First-principles data

- ordered Ca2Mg0.5Zn0.5 (P4/mmm): r2SCAN meta-GGA mean Bader effective charge Q_B of Ca 1.09 e, mean Bader effective charge Q_B of Mg -2.21 e, mean Bader effective charge Q_B of Zn -2.14 e
- C9H7BrCuN3O2 (P-1): r²SCAN + spin-orbit coupling spin-splitting energy ΔE (VB) 0.00 meV, linear-in-k valence-band spin-splitting parameter 0.00 eV Å, energy separation of the spin-split conduction bands 0.00 meV, conduction band spin splitting parameter α_c 0.00 eV Å
- HfCu2 (I4/mmm): r2SCAN meta-GGA optical absorption per unit volume of a small spherical particle in water between 400 and 700 nm 13 μm²/μm³, optical absorption per unit volume of a small spherical particle in water between 700 and 1350 nm 4.7 μm²/μm³
- C14H9BrN2 (P21): r²SCAN+rVV10 shifted to the HSE06 gap refractive index in the long-wavelength limit 1.98, electronic part of the relative permittivity (ε_el) 3.91, index of refraction at 589 nm 2.11, long-wavelength Δn 0.086, birefringence at 589 nm 0.172, Abbe no. 8.2
- SrGaUO5 (C2/c): r²SCAN+U U 5f orbital occupancy per atom 2.5, uranium 5f band centre (filled states only, valence band top at zero) -1.57 eV, O 2p orbital occupancy per atom 4.8, oxygen 2p band centre (filled states only, valence band top at zero) -2.92 eV
- CdGeAsP (I2_12_12_1): HSE06 hybrid DFT computed smallest direct gap 1.06 eV, computed band gap including spin-orbit coupling 1.03 eV
- Zr7In3N2 (Cmmm): r2SCAN meta-GGA electric field gradient V_zz at N 2.26 ×10²¹ V/m², η of the EFG at N 0.17, size of the N NMR quadrupolar coupling C_Q 1.12 MHz, highest NQR transition frequency for N 0.885 MHz
- Sc2Pt2Ga (C2/c): r2SCAN meta-GGA Fermi-level density of states 0.56 per eV per atom
- C6H18N4O4 (P2_1/c): r²SCAN+rVV10 electron m* at 2° relative to the a axis 1.1 m0, m_e*[010] 1.8 m0, electron m* at 2° relative to the a–b plane normal 2.6 m0
- TiCoAl (P6_3/mmc): r2SCAN meta-GGA optical absorption per unit volume of a small spherical particle in water between 400 and 700 nm 10 μm²/μm³, optical absorption per unit volume of a small spherical particle in water between 700 and 1350 nm 3.3 μm²/μm³
- Y4Cu2ZnGa (R-3m): r2SCAN meta-GGA NN Y–Cu separation 2.98 angstrom, NN Y–Ga separation 3.05 angstrom, NN Y–Zn separation 3.05 angstrom
- La2Sc2CBi2 (I4/mmm): r2SCAN meta-GGA mean combined spin moment of each La atom and the polarization it induces 0.28 μB, mean combined spin moment of each Sc atom and the polarization it induces 0.31 μB
- Mg5Pd (Pmma): r2SCAN meta-GGA optical absorption per unit volume of a small spherical particle in water between 400 and 700 nm 11 μm²/μm³, optical absorption per unit volume of a small spherical particle in water between 700 and 1350 nm 2.3 μm²/μm³
- CaMg4Sn5 (P4/mmm): r2SCAN meta-GGA intensity reflection coefficient at 450 nm 59 %, intensity reflection coefficient at 550 nm 69 %, intensity reflection coefficient at 633 nm 87 %, intensity reflection coefficient at 650 nm 88 %
- KUGeO5 (C2/c): r²SCAN+U volume 15.9 A^3/atom
- SrPdPtSn2 (P4/nmm): r2SCAN meta-GGA ⟨V_Bader⟩(Sr) 19.4 Å3, ⟨V_Bader⟩(Pd) 25.0 Å3, ⟨V_Bader⟩(Pt) 25.7 Å3, ⟨V_Bader⟩(Sn) 23.1 Å3
- AgInF6 (R-3): r2SCAN meta-GGA ⟨V_Bader⟩(Ag) 12.3 Å3, ⟨V_Bader⟩(In) 11.2 Å3, ⟨V_Bader⟩(F) 14.6 Å3
- Ta2PtSe6 (C2/m): r²SCAN+rVV10 volume 22.4 A^3/atom
- Sc2Sn3 (Fdd2): r2SCAN meta-GGA Sc 3d orbital occupancy per atom 1.9, E_F-referenced center of mass of the occupied Sc 3d partial DOS -1.79 eV, Sn 5s orbital occupancy per atom 1.5, E_F-referenced center of mass of the occupied Sn 5s partial DOS -7.41 eV, Sn 5p orbital occupancy per atom 2.8, E_F-referenced center of mass of the occupied Sn 5p partial DOS -3.06 eV
- K2ZnPu3O12 (P-1): r²SCAN+U volume 17.1 A^3/atom
- Na4Sr2GeP4 (Cc): r²SCAN+rVV10 volume 24.7 A^3/atom
- Li3Sc3HfS8 (R-3m): r²SCAN shifted to the HSE06 gap refractive index in the long-wavelength limit 2.50, electronic part of the relative permittivity (ε_el) 6.26, index of refraction at 589 nm 2.70, long-wavelength Δn 0.204, birefringence at 589 nm 0.286, direct optical absorption onset E_onset at 1 μm⁻¹ 3.25 eV
- Mg5Ag6Au (Immm): r2SCAN meta-GGA interband imaginary permittivity ε″ at 3 eV 5.7, interband imaginary permittivity ε″ at 5 eV 2.7
- Zr3Ti2Bi3 (P6_3/mcm): r2SCAN meta-GGA μ_Zr 0.24 μB, μ_Ti 0.08 μB
- ScZr2Ir4Zn (R-3m): r2SCAN meta-GGA intensity reflection coefficient at 450 nm 42 %, intensity reflection coefficient at 550 nm 43 %, intensity reflection coefficient at 633 nm 47 %, intensity reflection coefficient at 650 nm 47 %
- Ca2PtGe (P2_1/m): r2SCAN meta-GGA optical absorption per unit volume of a small spherical particle in water between 400 and 700 nm 23 μm²/μm³, optical absorption per unit volume of a small spherical particle in water between 700 and 1350 nm 5.6 μm²/μm³
- Rb6HBr3Cl2 (C2/m): HSE06 hybrid DFT computed smallest direct gap 4.71 eV, computed band gap including spin-orbit coupling 4.59 eV
- Zn2(TeO3)F2 (Pnma): HSE06 hybrid DFT computed smallest direct gap 5.41 eV, computed band gap including spin-orbit coupling 5.37 eV, computed direct gap E_g,dir with spin-orbit coupling included 5.37 eV
- cubic antiperovskite Mg3PN: r2SCAN meta-GGA energy offset between the first and second valence bands 0.00 eV
- ZrPd9Al2 (P4/mmm): r2SCAN meta-GGA volume 15.0 A^3/atom
- YScZn4 (Immm): r2SCAN meta-GGA shortest Zn–Zn distance 2.52 angstrom, NN Sc–Zn separation 2.98 angstrom, NN Y–Zn separation 2.99 angstrom
- ordered Zr0.75Ti0.25Sb (R3): r2SCAN meta-GGA single-crystal elastic constant C15 -0.4 GPa